Computed values

crystal; system; theory; remark; adsorption energy (negative if bound) [eV]
pyridine adsorbed on amorphous Al2O3 with 7.2 F per nm²; molecular adsorbate, areal density 0.90 nm⁻²; RPBE-D3//r2SCAN+rVV10; "not checked against measurements; one small patch, and a learned potential made the glass; the surface is metastable, as it has a lower form"; -1.91